Q: What does r²SCAN give for a neutral C vacancy (site 4 of 5) in Si6C5Ge [#6] (24-atom supercell)?
A: The mean outward NN displacement Δr around the defect is -0.028 Å and the greatest distance moved by any host atom is 0.272 Å.

Task: estimate the r²SCAN result for neutral P on the Ga site in InGaB2P4 [#38] (32-atom supercell).
Answer: mean outward NN displacement Δr around the defect 0.043 Å and greatest distance moved by any host atom 0.110 Å